First-principles data

HSE06 gives a V_O-Al_Si pair in α-quartz SiO2 (charge 0, spin 1/2, about C1 symmetry, nucleus: O with 2 Si at 1.60 to 1.62 Å, 1.6 Å from the atom with the most spin, the higher in isotropic coupling's size of 2 such) (remark: this charge is never the stable one) a principal ¹⁷O hyperfine value (smallest in size) of -65.1 MHz, a principal ¹⁷O hyperfine value (middle in size) of -65.8 MHz, a principal ¹⁷O hyperfine value (largest in size) of -90.9 MHz and a core-polarization part of the isotropic ¹⁷O hyperfine coupling of 5.36 MHz.

HSE06 predicts that Au_Hf in monoclinic HfO2 (charge -2, spin 1/2, about C1 symmetry, nucleus: O with 2 Hf at 1.98 to 2.10 Å and 1 Au at 2.06 Å, 2.06 Å from the atom with the most spin) has a principal ¹⁷O hyperfine value (smallest in size) of -44.9 MHz, a principal ¹⁷O hyperfine value (middle in size) of -45.1 MHz, a principal ¹⁷O hyperfine value (largest in size) of -91.4 MHz and a core-polarization part of the isotropic ¹⁷O hyperfine coupling of 12.2 MHz.